calcite-type InBO3 / LDA (remark: doubtful: it includes the strain energy of another functional's geometry) / formation energy from the elements -2.38 eV atom⁻¹
PbSi (P63mc) / PBEsol (remark: doubtful: it includes the strain energy of another functional's geometry) / formation energy from the elements 0.48 eV atom⁻¹
FeCo2Pd (C2/m) / PBEsol / formation energy from the elements 0.16 eV atom⁻¹
SiGa (I-4m2) / PBEsol / formation energy from the elements 0.20 eV atom⁻¹
Si3V2CN4 (R-3m) / PET-OMat-S (machine-learned potential) / formation energy from the elements -0.36 eV atom⁻¹
Pb4Te2SeS (Cm) / PBEsol / formation energy from the elements -0.27 eV atom⁻¹
PbSiCSn (P3m1) / PBEsol / formation energy from the elements 0.88 eV atom⁻¹
C15 ScAl2 (Fd-3m) / PBEsol / formation energy from the elements -0.49 eV atom⁻¹ [expt.: formation enthalpy = -141.6 kJ/mol (reaction calorimetry)]
Al2PAs (R3m) / PBEsol / formation energy from the elements -0.50 eV atom⁻¹
Al4PAsSb2 (R3m) / SevenNet-l3i5 (machine-learned potential) / formation energy from the elements -0.32 eV atom⁻¹
RuPd2NiGe2 (P-4m2) / MACE-MPA-0 (machine-learned potential) / formation energy from the elements -0.34 eV atom⁻¹
Ca2ZrHfO6 (P4/mmm) / PBEsol (remark: doubtful: it includes the strain energy of another functional's geometry) / formation energy from the elements -3.28 eV atom⁻¹